DFT results

Q: What does TASK on r²SCAN geometries give for GaSb (F-43m) with a substitutional sulfur concentration of 1.1×10²¹ cm⁻³ (6.25% of the antimony sublattice) (non-SOC calculation, ordered array of charge-neutral dopants, undoped r2SCAN+rVV10 cell parameters) (remark: not checked against measurements; the band is ill-defined at some k-points; the Fermi level is uncertain; the sampled k-points may miss some valleys)?
A: The EF − E_CBM is 0.794 eV.